Computed values

## CdHgZr2S6 (cadmium mercury zirconium sulfide) [R32, #155]
PBE results
directionally averaged hole effective mass (harmonic mean): 0.842 mₑ

## NaLiZrMoO6 [R3, #146]
PBEsol results
remark: doubtful
directionally averaged hole effective mass (harmonic mean): 3.185 mₑ

## BaSr2Sn3O9 (barium strontium tin oxide) [P-3m1, #164]
r2SCAN results
remark: doubtful
directionally averaged hole effective mass (harmonic mean): 1.030 mₑ

## Al4AsPSb2 [P-42m, #111]
PBEsol results
directionally averaged hole effective mass (harmonic mean): 0.212 mₑ
ΔE_mix vs. P-4m2 Al2AsSb and P-4m2 Al2PSb: 0.983 meV atom⁻¹

## InGa3P3Sb [P1, #1]
PBEsol results
directionally averaged hole effective mass (harmonic mean): 0.119 mₑ

## Sr2TiZrO6 [P4/mcc]
PBEsol results
remark: doubtful
directionally averaged hole effective mass (harmonic mean): 2.226 mₑ

## Hf2TiSi3O12 [P2, #3]
PBE results
remark: doubtful
directionally averaged hole effective mass (harmonic mean): 2.268 mₑ

## Al2InGa9Se3S9 [P31m, #157]
LDA results
directionally averaged hole effective mass (harmonic mean): 0.345 mₑ

## 1T-hafnium(IV) sulfide [P-3m1, #164], 2D slab, 2-layer slab
GLLB-SC results
directionally averaged hole effective mass (harmonic mean): 0.303 mₑ

## Sc2Ge2Se3S2 [P-3m1]
LDA (VWN) results
directionally averaged hole effective mass (harmonic mean): 0.714 mₑ

## La2Y2Sc3AlO12 [P-4, #81]
PBE+rVV10L results
remark: doubtful
directionally averaged hole effective mass (harmonic mean): 1.017 mₑ

## Ga4AlAs2PSb2 [Cm]
LDA results
directionally averaged hole effective mass (harmonic mean): 0.102 mₑ
ΔE_mix vs. Cm Ga4AlAs3Sb2 and Cm Ga4AlP3Sb2: 2.750 meV atom⁻¹

## Sb4S3Te3 [Cm, #8]
PBE+D3(BJ) results
remark: doubtful: the gap is so narrow that the bands may be inverted
directionally averaged hole effective mass (harmonic mean): 0.151 mₑ

## Zn4TeSSe2 [Pm, #6]
PW91 results
directionally averaged hole effective mass (harmonic mean): 0.255 mₑ
ΔE_mix vs. Pmc21 Zn2SSe and Pmc21 Zn2TeSe: 23.60 meV atom⁻¹

## lanthanum oxide iodide (LaOI) [P4/nmm, #129], 2D slab, 2-layer slab
optB86b-vdW results
directionally averaged hole effective mass (harmonic mean): 0.582 mₑ

## AlGa2B3N3As3 [P-62m, #189]
r²SCAN+rVV10 results
directionally averaged hole effective mass (harmonic mean): 0.213 mₑ

## Hf2ZrS4Se2 [C2/m], sheet, 1 layer
r2SCAN results
directionally averaged hole effective mass (harmonic mean): 0.241 mₑ

## ScAlSe3 (scandium aluminum selenide) [P3m1, #156]
LDA results
directionally averaged hole effective mass (harmonic mean): 0.411 mₑ
shear modulus (VRH average): 20.62 GPa
Young's modulus (Voigt–Reuss–Hill average): 52.94 GPa
single-crystal elastic constant C11: 99.05 GPa
single-crystal elastic constant C12: 32.31 GPa

## Al5P3Sb2 [C2]
PBE results
directionally averaged hole effective mass (harmonic mean): 0.331 mₑ

## elemental selenium (Se) [P3121, #152]
PBE+D3(BJ) results
directionally averaged hole effective mass (harmonic mean): 0.233 mₑ
experiment: hole mass = 1.4 m_e (trigonal, density-of-states)

## In4AlGaP3As3 [Cm, #8]
r2SCAN results
directionally averaged hole effective mass (harmonic mean): 0.157 mₑ
ΔE_mix vs. Cm In4Ga2P3As3 and Cm In4Al2P3As3: 0.278 meV atom⁻¹

## 2H-molybdenum(IV) telluride, 2D slab, 3-layer slab
PBEsol results
remark: doubtful
directionally averaged hole effective mass (harmonic mean): 1.989 mₑ

## Sc4SbAs3Se8Te4 [R3m]
PBE+D3(BJ) results
directionally averaged hole effective mass (harmonic mean): 0.158 mₑ
ΔE_mix vs. R3m ScSbSe2Te and R3m ScAsSe2Te: 1.547 meV atom⁻¹

## Ba2ZrTiO6 [Fm-3m]
PBEsol results
remark: doubtful
directionally averaged hole effective mass (harmonic mean): 1.189 mₑ

## Te2TiO6 [P21/c, #14]
PBE results
directionally averaged hole effective mass (harmonic mean): 2.206 mₑ

## SnPt2S2Se4 [C2]
LDA results
directionally averaged hole effective mass (harmonic mean): 0.632 mₑ

## In4AlGaAs6 (indium aluminum gallium arsenide) [Cm, #8]
RPBE results
directionally averaged hole effective mass (harmonic mean): 0.069 mₑ

## zinc silicon nitride (ZnSiN2) [P3m1, #156]
PBEsol results
directionally averaged hole effective mass (harmonic mean): 0.615 mₑ
shear modulus (VRH average): 94.46 GPa
Young's modulus (Voigt–Reuss–Hill average): 241.9 GPa
single-crystal elastic constant C11: 319.6 GPa
single-crystal elastic constant C12: 125.5 GPa

## BiSbI6 [R3, #146]
PBE+D3 results
directionally averaged hole effective mass (harmonic mean): 1.337 mₑ

## ScGaO3 [R32]
PBE results
remark: doubtful
directionally averaged hole effective mass (harmonic mean): 1.435 mₑ

## Mo4SSe7 [Cm, #8], 2D slab, 2-layer slab
r²SCAN+rVV10 results
directionally averaged hole effective mass (harmonic mean): 1.313 mₑ

## Cd4TeSSe2 [Cm]
PBE results
remark: doubtful: the gap is so narrow that the bands may be inverted
directionally averaged hole effective mass (harmonic mean): 0.151 mₑ